DFT results

PBEsol on rescaled r2SCAN geometries gives a substrate-free layer, 0.62 nm thick, parallel to the (111) plane of copper (Cu) (Fm-3m) (3 atomic layers, with 9 Cl atoms/nm² adsorbed in an ordered layer on the top face) (remark: this method missed its lab check on elements' work functions) a (Φ<sub>top</sub> + Φ<sub>bottom</sub>)/2 of 5.02 eV. rev-vdW-DF2 gives a layer of zirconium atoms adsorbed on the silicon-terminated (021) face of ZrSi<sub>2</sub> (indexed with c < a < b) (0.92 nm² cell) (remark: lies above a mixture of thinner and denser layers in rev-vdW-DF2) a WF at 8.7 per nm² of 3.74 eV, a Δq<sub>Bader</sub> per adsorbate (mean, negative for electron gain) at 8.7 nm⁻² of 0.57 e, a WF at 10.9 per nm² of 4.04 eV and a Δq<sub>Bader</sub> per adsorbate (mean, negative for electron gain) at 10.9 nm⁻² of 0.47 e. r2SCAN+rVV10 gives an inhibitor layer of trimethoxy(propyl)silane (bound by Si(nPr)(OMe)3 → SiC5H13O2* + CH2O* + ½ H2) on bare Mo(110) (1.54 nm² cell, 0.7 molecules per nm²) (remark: the first product reacted further) an E<sub>vac</sub> − E<sub>F</sub> of 3.80 eV. PBEsol on rescaled r2SCAN geometries gives a free-standing [100] nanowire (d = 1.23 nm) of iridium (Ir) (Fm-3m) (32 atoms per repeat) (remark: this method missed its lab check on elements' work functions) an electron work function of 5.11 eV.